Calculated properties

## pair of neutral He and B atoms in vacuum, b = 0 trajectory on the lowest electronic state found, as a function of relative translational energy
scalar-relativistic Hartree-Fock results
remark: not checked against measurements
internuclear separation at closest approach for E = 1000 eV: 0.0921 Å

## clean tungsten (110) surface, reaction HfCp(NMe2)3 → Hf(C5H5)(NMe2)2* + NMe2* (HfCp(NMe2)3 = (cyclopentadienyl)tris(dimethylamido)hafnium) at a full inhibitor layer of methanesulfonic acid (bound by MeSO3H → CH3SO3* + ½ H2; 6.1 per nm²), lateral cell area 1.48 nm², under 10 Pa of gas
transition-state theory on r2SCAN+rVV10 results
remark: not checked against measurements; a surface atom is drawn up, over an unknown barrier; from a constrained structure, not a true saddle; its electronic state is in doubt; the final products' energy is unknown; with estimated vibrations
log10(net TOF / s⁻¹) at 150 °C, without competing reactions: -92.8
log10(net TOF / s⁻¹) at 250 °C, without competing reactions: -76.4
log10(net TOF / s⁻¹) at 350 °C, without competing reactions: -65.3

## zinc blende AlN with Sc on 33.3% of the cation sites, stress-free, one quasi-random Al32Sc16N48 cell
r2SCAN+rVV10 results
average Bader charge of Al: 2.48 e
average Bader charge of Sc: 1.86 e
average Bader charge of N: -2.28 e

## interstitial O at the asymmetric 53° (12 -10 -2 3)/(-4 -6 10 13) grain boundary in hcp Ru, MLIP stability rank 83/161 (rank 1 most stable), solute coverage 0.77 atoms/nm²
r2SCAN + Landauer transport results
remark: this method missed its lab check on pure metals' clean boundaries
RA_doped − RA_clean: 0.034 fΩ m²
RA product: 0.821 fΩ m²
average electron reflection probability on incidence from the (12 -10 -2 3) grain: 53.0 %
average electron reflection probability on incidence from the (-4 -6 10 13) grain: 60.1 %
areal Landauer conductance: 0.6889 ×10¹⁵ S/m²

## wurtzite AlN co-doped with Mg (4.17% of cation sites) and V (2.08% of cation sites), unstressed, disorder represented by a single Al$_{45}$Mg$_{2}$VN$_{48}$ quasirandom cell
LDA results
remark: the same calculation in r2SCAN+rVV10 missed its lab check
k$_{t}$^2: 8.5 %

## gas-phase reaction SiCl3(NEtMe) → SiCl3(NHMe) + C2H4
transition-state theory on PBE0-D3(BJ) results
remark: not checked against measurements
log10[k∞(200 °C)/s⁻¹]: -19.7
log10[k∞(300 °C)/s⁻¹]: -13.9
log10[k∞(400 °C)/s⁻¹]: -9.7

## gaseous F3NO, name: trifluoramine oxide
CCSD(T)//ωB97X-D3(BJ) results
remark: not checked against measurements
first vertical ionization energy: 14.25 eV
adiabatic ionization potential (cation consists of loosely bound fragments): 12.42 eV
AEA: 2.69 eV
anion vertical detachment energy: 5.18 eV

## OH-terminated SiO$_{2}$(101) (α-cristobalite, single silanols, 4.9 OH nm⁻²), etch step (*CH2)2(*O)SiF + HF(g) → (*CH2)2SiF2 + *OH (HF breaking the Si-O back bond; CH2 in place of two of the site's O neighbours), cell area 1.63 nm²
r2SCAN+rVV10 results
Si-F distance at the transition state (a bond that the reaction forms): 2.08 Å
O-H distance at the transition state (a bond that the reaction forms): 1.06 Å
scissile F–H bond length in the transition structure: 1.37 Å
scissile Si–O bond length in the transition structure: 1.80 Å
TS imaginary frequency (lower bound): 308 cm^-1

## pair of neutral Cr and Ir atoms in vacuum, zero of energy at infinitely separated atoms, lowest electronic state obtained
scalar-relativistic MP2 results
remark: not checked against measurements
energy relative to the separated atoms at R = 0.4 Å: 4616.1 eV
energy relative to the separated atoms at R = 0.45 Å: 3225.6 eV
energy relative to the separated atoms at R = 0.5 Å: 2319.1 eV
energy relative to the separated atoms at R = 0.6 Å: 1263.4 eV
energy relative to the separated atoms at R = 0.7 Å: 697.5 eV
energy relative to the separated atoms at R = 0.8 Å: 391.8 eV

## O$_{2}$_Se in free-standing monolayer 1T-HfSe$_{2}$
rev-vdW-DF2 results
remark: depends on the cell's size; the same atoms are lower as another defect; a lower bound, as the guest's own compounds aren't counted; not checked against measurements
neutral defect formation energy (Hf-rich, O from O$_{2}$ gas): -6.77 eV
neutral defect formation energy (Se-rich, O from O$_{2}$ gas): -4.86 eV

## gas-phase ligand exchange Cu(hfac)(vtms) + AlH3 → CuH(vtms) + AlH2(hfac), hfac: hexafluoroacetylacetonate, vtms: vinyltrimethylsilane, SiC5H12
ωB97X-D3(BJ) results
newly formed Cu–H bond distance in product 1: 1.53 Å
Mayer bond order of the first product's new copper–hydrogen bond: 0.97
Hirshfeld partial charge on the Cu atom of the first product: 0.21 e
r(Al–O) for the bond formed in the second product: 1.87 Å
MBO(Al–O) for the new bond in the second product: 1.28
partial atomic charge of aluminum in the second product (Hirshfeld method): 0.45 e

## N on O's site in amorphous In-Ga-Zn oxide (In:Ga:Zn = 2:3:1), at an O site originally bonded to Ga at 1.86 Å, Zn at 2.05 Å, In at 2.10 Å, In at 2.30 Å
HSE06 results
remark: a learned potential made the glass; not checked against measurements, and a related check on crystals missed; one site in one model
reaction energy ΔE for V_O (charge 0) + ½N$_{2}$ → filled site (charge -1) with E$_{F}$ at the conduction band minimum (negative if favourable): 0.45 eV
reaction energy ΔE for V_O (charge +2) + ½N$_{2}$ → filled site (charge -1) with E$_{F}$ at the conduction band minimum (negative if favourable): 1.11 eV

## the aqueous cleavage of the Si-O bond of Si-OH at a corner of the cage Si4O6, whose other corners bear H (a cluster model of SiO2) by HF with H3O⁺, 3 further explicit waters, etchant at 1 mol/L, its parts already together, associative path
ωB97M-V/SMD//B3LYP-D4 results
remark: this method missed its lab check; the change with temperature is unreliable
ΔG‡ at 80 °C (maximum rise in G from the reactants or any prior minimum): 61.6 kJ/mol
lg(k/s⁻¹) per bond from Eyring theory at 80 °C and c(preassociated etchant) = 1 mol/L: 3.8

## MoS2 (P63/mmc), 2H polytype, in tension along [2-1-10], other stresses relaxed
r2SCAN+rVV10 results
remark: the structure may change to another form before the highest stress
d(Mo–S) of the most stretched bond at tensile strain ε = 15.3%: 2.493 Å
d(Mo–S) of the most stretched bond at tensile strain ε = 15.6%: 2.495 Å
d(Mo–S) of the most stretched bond at tensile strain ε = 15.9%: 2.496 Å
d(Mo–S) of the most stretched bond at tensile strain ε = 16.2%: 2.499 Å
d(Mo–S) of the most stretched bond at tensile strain ε = 16.9%: 2.501 Å
d(Mo–S) of the most stretched bond at tensile strain ε = 17.5%: 2.503 Å

## gaseous SiMeF2, name: difluoro(methyl)silicon
binary-encounter-Bethe (BEB) theory on Hartree-Fock orbitals with an ωB97M-V threshold results
remark: not checked against measurements
electron-impact TICS at 70 eV: 6.98 Å²
electron-impact TICS at 100 eV: 7.10 Å²
electron-impact TICS at 200 eV: 6.03 Å²
electron-impact TICS at 500 eV: 3.75 Å²
electron-impact TICS at 1000 eV: 2.33 Å²

## hexafluorobutadiene adsorbed on fluorinated monoclinic HfO2(001), with 7.6 bridging F per nm², coverage 0.95 per nm², reacted: split into C4F5 (on Hf and O) and F (on Hf), 1 C-F bond opened
rev-vdW-DF2//r2SCAN+rVV10 results
remark: not checked against measurements; one of several forms of this termination; the surface is metastable, as it has a lower form; other products may be lower
reactive adsorption energy from the gas (negative if exothermic): -1.83 eV

## C/t-WSi$_{2}$(112) adlayer system with atomic C on the Si termination, supercell area of 1.24 nm²
r2SCAN+rVV10//rev-vdW-DF2 results
remark: not checked against measurements
E$_{form}$ per adsorbate (mean, 0.8 nm⁻², reference states CH$_{4}$(g), H$_{2}$(g)): 2.36 eV

## low-density amorphous structure of InGaZnO$_{4}$ at 4.75 grams per cubic centimetre, O atom (bonded to 3 In; 2.94 Å from the defect) at an O vacancy holding two H (charge 0; as two H on metals; the missing O was bonded to 2 In, 1 Ga and 1 Zn; nearest metals In at 2.0 Å, Ga at 2.3 Å, In at 2.5 Å, Zn at 2.5 Å and Zn at 3.4 Å)
r2SCAN results
remark: not checked against measurements; a learned potential made the glass; with the core hole its sign may differ
initial-state O 1s core-level shift (CLS) from the mean O binding energy in the defect-free film: -0.56 eV
change in the atom's initial-state O 1s binding energy on introducing the defect: 0.00 eV

## Si_Mo in free-standing monolayer 2H-MoSe$_{2}$
HSE06 results
remark: a charge is only barely stable; such values missed their lab check
donor level (1+/0) above E$_{v}$: 0.04 eV
donor level (1+/0) below E$_{c}$: 1.93 eV
ε(+1/0) − E$_{vac}$: -5.68 eV
double acceptor level (1−/2−) above E$_{v}$: 1.88 eV
double acceptor level (1−/2−) below E$_{c}$: 0.09 eV
ε(-1/-2) − E$_{vac}$: -3.84 eV

## an isolated pair of neutral V and Hf atoms, lowest electronic state found, relative to the separate atoms
scalar-relativistic CCSD(T) results
remark: not checked against measurements; lacks spin-orbit coupling, which matters here
energy relative to the separated atoms at R = 1 Å: 123.4 eV
energy relative to the separated atoms at R = 1.1 Å: 74.82 eV
energy relative to the separated atoms at R = 1.2 Å: 44.75 eV
energy relative to the separated atoms at R = 1.3 Å: 26.09 eV
energy relative to the separated atoms at R = 1.4 Å: 14.59 eV

## gas-phase dissociation PbH3⁺ → PbH2⁺ (as loosely held pieces) + H
ωB97M-V//ωB97X-D3(BJ) results
remark: not checked against measurements
energy change on dissociation at 0 K: 0.67 eV

## bare Cu(111), reaction C6H9* + H2O → hexyne + OH* at a full inhibitor layer of 3-hexyne (bound by hexyne → C6H9* + ½ H2; 2.7 per nm²), 1.48 nm² cell
RPBE//r2SCAN+rVV10 results
remark: r2SCAN+rVV10 missed its lab check on layers' densities and losses
ΔE, separated reactants → adsorbed products: -0.15 eV
overall energy change of reaction from isolated reactants to isolated products: -0.78 eV
energy cost of desorbing the volatile by-product: -0.64 eV

## adsorbed layer of P atoms on Al/Rh-terminated RhAl(110), supercell area of 1.01 nm²
RPBE//rev-vdW-DF2 results
remark: not checked against measurements
E$_{form}$ per adsorbate (mean, 1.0 nm⁻², reference states PH$_{3}$(g), H$_{2}$(g)): -0.51 eV
E$_{form}$ per adsorbate (mean, 4.0 nm⁻², reference states PH$_{3}$(g), H$_{2}$(g)): -0.59 eV
E$_{form}$ per adsorbate (mean, 5.9 nm⁻², reference states PH$_{3}$(g), H$_{2}$(g)): -0.50 eV
E$_{form}$ per adsorbate (mean, 7.9 nm⁻², reference states PH$_{3}$(g), H$_{2}$(g)): -0.48 eV
E$_{form}$ per adsorbate (mean, 9.9 nm⁻², reference states PH$_{3}$(g), H$_{2}$(g)): -0.37 eV
E$_{form}$ per adsorbate (mean, 11.9 nm⁻², reference states PH$_{3}$(g), H$_{2}$(g)): -0.32 eV

## gaseous Y(SH), name: (sulfanyl)yttrium
ωB97M-V//ωB97X-D3(BJ) results
ΔE for cation relaxation from the neutral equilibrium structure: -0.02 eV
ΔE for anion relaxation from the neutral equilibrium structure: -0.08 eV

## gas-phase dissociative electron attachment e⁻ + NiCl2(NMe3) → NiCl(NMe3) + Cl⁻
ωB97M-V//ωB97X-D3(BJ) results
remark: not checked against measurements; an electronic state is unsure
reaction threshold energy from thermochemistry at 0 K: -0.22 eV

## polar orthorhombic (space group No. 29) HfO$_{2}$ with Al on 6.25% of cation sites, compensating V_O on 1.56% and uncompensated V_O on 1.56% of O sites, unstressed, disorder represented by a single Hf$_{30}$Al$_{2}$O$_{62}$ quasirandom cell
LDA results
remark: not checked against measurements
orientationally averaged static dielectric constant, clamped cell: 22.0
⟨ε$_{∞}$⟩: 5.31
static dielectric constant along the long a axis at fixed strain: 19.5
b-axis static k value at fixed strain: 23.3
clamped static relative permittivity along the polar axis c: 23.3

## polar orthorhombic (Pca21) ZrO2 with Ce on 12.5% of the cation sites, with the dopants clustered on neighbouring sites, stress-free, Zr28Ce4O64 cell
PBEsol results
remark: not checked against measurements
bulk modulus K (VRH): 205 GPa
polycrystalline shear modulus in the Hill approximation: 94 GPa

## gas-phase reaction [AlCl2(SMe)]2 → 2 AlCl2(SMe)
a collision-limit estimate on r2SCAN-D4//PBE0-D3(BJ) results
remark: not checked against measurements
upper bound on log10(k∞/s⁻¹) at 200 °C: -2.8
upper bound on log10(k∞/s⁻¹) at 300 °C: 1.1
upper bound on log10(k∞/s⁻¹) at 400 °C: 3.8

## hydroxylated α-Al$_{2}$O$_{3}$(0001) surface with 15.3 bridging OH groups per nm², C atom (in C3H8HfN; bonded to 2 H, N and C) of the adsorbed product of the step O-H* + (O)2Hf(NEtMe)2* → (O)3Hf(NEtMe)* + HNEtMe (earlier: Hf(NEtMe)4 binds at O-H and loses NEtMe as HNEtMe, then the grafted group loses NEtMe as HNEtMe to another O-H), surface concentration Γ = 0.73 nm⁻²
r2SCAN ΔSCF on r2SCAN+rVV10 geometries results
remark: its lab check passed, but had no case like this; the product may have lower forms
C 1s binding energy (referenced to the vacuum level of the adsorbate-free surface, calibrated to one measured line): 289.82 eV

## Ge-substituted Pca2₁ Hf$_{0.5}$Zr$_{0.5}$O$_{2}$, 3.12% of cation sites, unstressed, disorder represented by a single Zr$_{16}$Hf$_{15}$GeO$_{64}$ quasirandom cell
LDA results
orientationally averaged static dielectric constant, clamped cell: 23.0
static dielectric constant along the long a axis at fixed strain: 19.9
b-axis static k value at fixed strain: 25.2
clamped static relative permittivity along the polar axis c: 23.8

## gas-phase dissociation Hf(MeCp)(NMe2)⁺ (rearranged) → Hf(NMe2)⁺ + MeCp
ωB97M-V//ωB97X-D3(BJ) results
remark: not checked against measurements
energy change on dissociation at 0 K: 4.57 eV

## pair of neutral Al and I atoms in vacuum, positive sign corresponds to δ+ on I, lowest electronic state obtained
scalar-relativistic r2SCAN results
μ(R = 0.25 Å): 2.11 D
μ(R = 0.3 Å): -0.55 D
μ(R = 0.35 Å): -1.14 D
μ(R = 0.4 Å): -2.40 D
μ(R = 0.45 Å): -1.54 D
μ(R = 0.5 Å): -0.44 D